DFT results

Task: estimate the DFT (r2SCAN) result for a Zn atom (bonded to 4 O and 1 H; to 5 O without the defect; 1.76 Å from the defect) at an O vacancy holding one H (charge -1; as H on metal; the missing O was bonded to 1 In, 1 Ga and 1 Zn; nearest metals In at 1.7 Å, Ga at 1.8 Å, Zn at 2.1 Å, Zn at 2.8 Å and Ga at 3.1 Å) in amorphous InGaZnO4 (cooled at 3 K/ps) (remark: such values missed their lab check; a learned potential made the glass; metals trap two of the electrons, and in HSE06 such forms are almost never as stable as charge +1).
Answer: quadrupole coupling C_Q of ⁶⁷Zn 22.8 MHz and field-gradient asymmetry η 0.42